Computed values

Task: estimate the dielectric-dependent r2SCAN hybrid on r2SCAN geometries result for the perfect 60° dislocation in Ge (Fd-3m) (Burgers vector 1/2⟨110⟩, line along ⟨110⟩, glide plane (111), core structure: glide set, with a 5/7 ring and its core atoms paired along the line, dipole array with cores 20 Å apart) (remark: not checked against measurements; the cell has little or no gap, so it may not be converged; an electronic state is unsure).
Answer: E_core + Eel per unit length of dislocation 0.958 eV/Å

Q: What does r²SCAN give for the point defect F_O in monoclinic hafnium dioxide (P21/c) (charge +1, on the O site with 3 Hf at 2.04 to 2.14 Å, atom: Hf with 6 O at 2.04 to 2.22 Å and 1 F at 2.18 Å, 2.2 Å from the defect)?
A: The ground-state Bader charge of Hf is 2.67 e and the defect-induced change in the Bader charge on hafnium is 0.02 e.

Q: What does RPBE ΔSCF on r2SCAN+rVV10 geometries give for an O atom (bonded to 2 H, and to Rh of the surface) of intact adsorbed H2O on Rh(111) (clean surface) (coverage 1.01 per nm²) (remark: not checked against measurements)?
A: The oxygen 1s core-electron binding energy shift (ΔCEBE) from O bonded to 2 H in gaseous H2O, after addition of the work function of the surface without adsorbate is -1.86 eV.

Task: estimate the scalar-relativistic ωB97M-V result for a single gas-phase pair of neutral Cl and I atoms (lowest electronic state found, relative to the separate atoms) (remark: not checked against measurements).
Answer: interatomic potential energy U(r) at r = 2 Å -1.039 eV and interatomic potential energy U(r) at r = 2.2 Å -2.238 eV

Task: estimate the optB88-vdW//rev-vdW-DF2 result for the (102) surface of Ni2Si (Pnma) (outer planes as cut: Si/Si/Si/Si at depths of 0.0/0.1/0.2/0.3 Å, axes: 5.0 × 3.7 × 7.0 Å) (remark: not checked against measurements).
Answer: electron work function 4.91 eV
Experimentally, Ni2Si (Pnma) has a work function of 4.79 eV (polycrystal).

Task: estimate the r2SCAN+rVV10 result for the etch step (*O)SiF3 + H2O(g) → *OH + SiF3(OH)(g) (H2O breaking the last Si-O back bond; once the site has reacted with 1 HF) on amorphous SiO2 surface with 4.1 fluorine atoms per square nanometer (at the Si that starts bonded to F at 1.56, F at 1.57, F at 1.57 and O at 1.61 Å, whose 1.61 Å bond breaks, 1.45 nm² cell) (remark: one edge is a state of the slab's back; one patch of a glass that a learned potential made; one site of one small amorphous model; the surface is metastable, as it has a lower form).
Answer: calculated Eg of the thin slab before reaction, surface states included 6.46 eV, calculated transition-state bandgap of the thin slab with surface states 6.43 eV and calculated thin-slab band gap including surface states after the reaction step and removal of any gaseous product 6.42 eV

Q: What does r²SCAN give for a Ga dangling bond back-bonded to three N atoms near the Al2SiO5/GaN(0001) interface (0.9 Å into the GaN from interface 1, the Ga face, (0001), of GaN against Al2SiO5, total charge 0, reaction: Ga• + H2 → Ga-H + H) (remark: one path at one site in one model; the end was held apart, and is no minimum; the released atom ends up bonded, not free; only H's modes are counted; not checked against measurements)?
A: The ZPE correction to Ea,fwd with ordinary hydrogen (protium) is -0.162 eV, the ZPE(TS) − ZPE(initial state), D isotope is -0.115 eV, the ZPE correction to the reverse activation energy (H) is -0.014 eV, the zero-point vibrational energy correction to the reverse activation barrier, deuterium isotope is -0.010 eV, the zero-point energy correction to the reaction energy, with hydrogen is -0.148 eV and the difference in zero-point energy between products and reactants, with deuterium is -0.104 eV.

Task: estimate the r²SCAN result for an In atom (bonded to 6 O; 3.01 Å from the defect) at an O vacancy holding one H (charge -1; as H on metal; the missing O was bonded to 4 In; nearest metals Ga at 1.6 Å, In at 2.2 Å, In at 2.3 Å, In at 2.6 Å and In at 3.7 Å) in amorphous indium gallium oxide with an atomic In:Ga ratio of 3:1 (remark: such values missed their lab check, which had only other elements; a learned potential made the glass; it may ionize in a larger cell; metals trap two of the electrons, and in HSE06 such forms are almost never as stable as charge +1).
Answer: ¹¹⁵In NQCC (C_Q) 220 MHz and asymmetry parameter η of the electric field gradient tensor 0.38

Q: What does transition-state theory on r2SCAN+rVV10 (no better than guessing on published processes) give for the initial uptake of MoO2Cl2 after the inhibitor (dimethylamino)trimethylsilane (100 Pa; a layer with a one-molecule gap in each cell wherever it stays) on Ru(0001), with a full layer of H in fcc hollows versus amorphous HfO2 with 6.7 OH per nm² (precursor at 10 Pa) (remark: this method missed its lab check on sticking probabilities; first steps on ideal surfaces, not a film's selectivity; one patch of a glass that a learned potential made; the limits are for a further step that takes 1 s or no time; this approach missed its lab check on selectivity)?
A: The lower limit of log10 of the uptake rate on H-covered Ru over that on HfO2 (250 °C) is -14.4 and the upper limit of log10 of the uptake rate on H-covered Ru over that on HfO2 (250 °C) is -9.6.

Q: What does r²SCAN give for an H atom (of a hydroxyl; nearest O at 0.988 and 1.87 Å; its O has Zn at 1.99 Å (which has 4 O), Zn at 2.07 Å (4 O), Zn at 2.08 Å (5 O)) at interstitial H (charge -1; as a hydroxyl; nearest metals Zn at 2.3 Å, Zn at 2.6 Å, Zn at 2.6 Å, In at 2.7 Å and Zn at 2.9 Å) in InGaZnO4 quenched into the amorphous state at 3 K ps⁻¹ (remark: such values missed their lab check, which had only other elements; a learned potential made the glass; metals trap two of the electrons, and in HSE06 such forms are almost never as stable as charge +1; includes a lasting rearrangement of the glass)?
A: The ²H quadrupole coupling constant C_Q is 0.228 MHz and the asymmetry parameter η of the electric field gradient tensor is 0.07.

Q: What does LAK on r2SCAN geometries give for an O atom (bonded to 1 In and 3 Zn at 1.94 to 2.14 Å) (the lower in coupling of 2 such) in amorphous indium zinc oxide with an atomic In:Zn ratio of 1:2 (defect-free, quenched sample 2) (remark: such values missed their lab check; a learned potential made the glass)?
A: The ¹⁷O quadrupole coupling constant (C_Q) is 2.75 MHz.

Task: estimate the ωB97X-D3(BJ) result for gaseous ZrCl3(OtBu)⁺ (doublet, cation of: (tert-butoxo)trichlorozirconium).
Answer: Zr–Cl distance (center to ligand) 2.296 Å, Zr–O distance 2.016 Å, smallest Cl–Zr–Cl valence angle 112 °, largest chlorine–zirconium–chlorine bond angle 113 °, θ_min(Cl–Zr–O) 102 ° and widest angle at zirconium between Zr–Cl and Zr–O bonds 108 °

Q: What does PBE0-D3(BJ) give for the gas-phase reaction As(NHMe)3 → AsH(NHMe)2 + HN=CH2 (remark: not checked against measurements)?
A: The ΔrH(298 K) is 124.0 kJ/mol and the reaction entropy at a temperature of 298 K and a pressure of 1 bar is 166 J/(mol K).

Q: What does harmonic transition-state theory on rev-vdW-DF2 give for SiH2I2* → SiH2I* + I* on the Si-terminated TaSi2(10-12) surface (remark: this method missed its lab check on barriers; the surface itself rearranges; it probably has a faster way to split)?
A: The lg(k_rev/s⁻¹) at 300 °C, site-normalised, unit coverages is 3.9.

Q: What does ωB97X-D3(BJ) give for gaseous Ti(OiPr)⁺ (triplet, cation of: isopropoxotitanium)?
A: The stockholder (Hirshfeld) charge on Ti is 0.98 e, the Hirshfeld (stockholder) charge of the isopropoxy moiety is 0.02 e, the Hirshfeld atomic spin population of titanium is 2.00 and the spin population on the O-i-Pr fragment from Hirshfeld analysis is 0.00.

Q: What does PBE0-D3(BJ)//ωB97X-D3(BJ) give for the gas-phase ion-pair dissociation e⁻ + C2F3Cl → C2F3⁺ + Cl⁻ + e⁻ (parent molecule: chlorotrifluoroethylene) (remark: not checked against measurements; a ground state's spin is unsure)?
A: The thermodynamic threshold (T = 0 K) is 10.45 eV.

Q: What does r2SCAN+rVV10 give for the reaction MoCl5 → MoCl4* + Cl* at a full inhibitor layer of diethyl disulfide (bound by Et2S2 → 2 C2H5S*; 2.6 per nm²), less one molecule per cell, on bare Mo(110) (1.54 nm² cell) (remark: an unconfirmed saddle; the inhibitors move aside, over an unknown barrier)?
A: The reacting Mo-Cl distance at the transition state (shorter of two) is 3.19 Å, the longer reacting Mo-Cl distance at the transition state is 3.39 Å and the d(Mo–Mo) of the reacting atoms at the TS is 3.09 Å.

Q: What does r2SCAN + SOC give for Y3Os8B6 (Fmmm) (r2SCAN structure, axes a < b < c)?
A: The product of bulk resistivity and electron mean free path for current along a, with constant mean free path is 18.9 ×10⁻¹⁶ Ω m², the resistivity–mean free path product for transport along b, constant-λ approximation is 26.8 ×10⁻¹⁶ Ω m², the ρλ along the c axis at constant λ is 20.8 ×10⁻¹⁶ Ω m² and the ρλ product (constant mean free path, from the direction-averaged conductivity) is 21.7 ×10⁻¹⁶ Ω m².

Q: What does transition-state theory on rev-vdW-DF2//r2SCAN+rVV10 give for the reaction Cl* + H* → HCl(g) (recombinative desorption) at two neighbouring rebonded atoms at a step's foot (Ge-Cl and Ge-H) on Si(001)-(2×1) with SB steps having rebonded edges and Cl passivation away from the reaction site (4.73 nm² cell) (remark: r2SCAN+rVV10 missed its lab check on barriers; a state with two lone dangling bonds may have a lower, spin-polarized form; the products lie above the transition state; the saddle may be that of another motion)?
A: The common logarithm of the reaction rate constant over the barrier (s⁻¹) at T = 400 °C is 2.4, the common logarithm of the reaction rate constant over the barrier (s⁻¹) at T = 600 °C is 5.1, the common logarithm of the reaction rate constant over the barrier (s⁻¹) at T = 800 °C is 6.9 and the common logarithm of the reaction rate constant over the barrier (s⁻¹) at T = 1000 °C is 8.1.

Q: What does ωB97M-V/SMD//B3LYP-D4 give for the aqueous cleavage of the Si-O bond of Si(CH3)2F-OSiH3 (a cluster model of a low-k organosilicate) by water (3 further explicit waters, in pure water, associative path) (remark: this method missed its lab check; in ωB97M-V/SMD it lies below a neighboring minimum, so is no barrier from that side)?
A: The Gibbs free energy ΔG at 25 °C of the second transition state, in which the Si–O bond breaks and H is transferred, referenced to infinitely separated reactants is 89.4 kJ/mol.

Task: estimate the r2SCAN with semicore states result for a Zn atom (bonded to 4 O at 1.89 to 2.11 Å) in amorphous In-Ga-Zn oxide (In:Ga:Zn = 3:1:2) (defect-free, quenched sample 4) (remark: such values missed their lab check; a learned potential made the glass).
Answer: QCC C_Q for Zn-67 30.3 MHz

Q: What does r²SCAN give for a Ga atom (bonded to 4 O; 3.48 Å from the defect) at interstitial H (charge +1; as a hydroxyl; nearest metals In at 2.7 Å, Ga at 2.7 Å, In at 2.8 Å, In at 2.8 Å and Ga at 3.2 Å) in amorphous multicomponent oxide with In, Ga and Zn cations in a mole ratio of 4:2:3 (remark: not checked against measurements; a learned potential made the glass; without the cell's charged background, about 0.2 eV higher per unit of positive charge; with the core hole its sign may differ)?
A: The initial-state Ga 1s core-level binding energy shift relative to the Ga average in the defect-free film is -0.05 eV and the Ga 1s binding energy shift in the initial-state approximation, relative to the same atom without the defect is 0.07 eV.

Task: estimate the r2SCAN+rVV10//rev-vdW-DF2 result for H loss from SiH4* to give SiH3* and H* on the Si-terminated (111) facet of C54-type TiSi2 already carrying 8.8 Si adatoms per nm² (1.36 nm² cell) (remark: the same calculation in rev-vdW-DF2 missed its lab check on clean surfaces' barriers; the clean surface's value is doubtful; it binds differently on the clean surface).
Answer: transition-state destabilisation relative to the clean surface, both energies referenced to the gas (positive = less stable) 1.06 eV

Task: estimate the RPBE result for Ag self-diffusion in bulk fcc Ag (remark: the same calculation in r2SCAN missed its lab check).
Answer: migration barrier of the Ag vacancy 0.52 eV and migration barrier of the Ag self-interstitial 0.07 eV

Task: estimate the r²SCAN result for Ga_i-N_O in β-gallia (C2/m) (charge 0, on the O site with 3 Ga at 1.84 to 1.94 Å, atom: Ga with 3 O at 1.88 to 2.15 Å, 1 N at 1.93 Å and 1 Ga at 2.23 Å, part of the defect).
Answer: ground-state Bader charge of Ga 1.25 e

Task: estimate the rev-vdW-DF2 result for atomic hydrogen adsorbed on ruthenium (0001) with NH preadsorbed at 5.9 per nm² (1.02 nm² cell).
Answer: minimum adsorbate–surface H–Ru distance 1.85 Å

Q: What does GGA-PBEsol give for perovskite KTaO3 ((001) film at +1% biaxial strain, space group Amm2, pseudocubic axes a ≤ b, single domain at 0 K and fixed strain) (remark: the same calculation in r2SCAN+rVV10 missed its lab check; the cell is polar, so this may be a frozen ferroelectric's response; the soft mode is very sensitive to the pseudopotentials)?
A: The cross-plane relative permittivity εr from the D–E chord between ±1 MV/cm is 86.5, the out-of-plane induced polarization at 1 MV/cm is 7.57 μC/cm2 and the dielectric energy storage density under a field of 1 MV/cm perpendicular to the film is 3.63 J/cm³.

Q: What does ωB97M-V//ωB97X-D3(BJ) give for gaseous MoHF⁻ (anion of: fluorohydridomolybdenum)?
A: The ground-state 2S + 1 value is 6.

Task: estimate the RPBE result for the point defect Re_Ti in hcp titanium (remark: the same calculation in PBEsol missed its lab check).
Answer: algebraically smallest eigenvalue of Pij, the elastic dipole tensor (positive if the crystal expands) -8.3 eV, P2, elastic dipole tensor eigenvalue with P1 ≤ P2 ≤ P3 (positive for expansion) -3.6 eV and largest eigenvalue of the defect force-dipole tensor (positive when the defect expands the lattice) 3.5 eV

Task: estimate the r2SCAN+rVV10 result for rocksalt-structured Al0.75Sc0.25N with substitutional Hf (6.25% of cation sites) and charge-compensating cation vacancies (2.08% of cation sites) (stress-free, one quasi-random Al32Sc12Hf3N48 cell).
Answer: mean qB(Al) 2.53 e, mean qB(Sc) 1.89 e, mean qB(Hf) 2.38 e and mean qB(N) -2.31 e

Task: estimate the transition-state theory on rev-vdW-DF2//r2SCAN+rVV10 result for TaCl5 adsorbed on a full inhibitor layer of (dimethylamino)trimethylsilane (bound by SiMe3(NMe2) → SiC5H14N* + ½ H2; 2.0 per nm²), less one molecule per cell, on bare W(110) slab (1.48 nm² cell, gas at 10 Pa) (remark: not checked against measurements; with estimated vibrations).
Answer: log10(θ) at adsorption-desorption equilibrium for the intact molecule, 400 °C, reactions ignored 0.0

Q: What does harmonic transition-state theory on rev-vdW-DF2 give for *Si2H6 + *I → *SiH3SiH2 + *HI over Si-terminated TiSi(210) (cell axes b < c < a) (remark: this method missed its lab check on barriers; an adsorbate has partly split; the barrier may be far too high, as the path may not begin at the reactant's lowest pose; only an estimate, as no saddle converged)?
A: The log₁₀(k1/s⁻¹), forward step, per site with θ = 1 for each adsorbed reactant, T = 200 °C is -6.1, the log₁₀(k1/s⁻¹), forward step, per site with θ = 1 for each adsorbed reactant, T = 300 °C is -2.5 and the log₁₀(k1/s⁻¹), forward step, per site with θ = 1 for each adsorbed reactant, T = 400 °C is 0.1.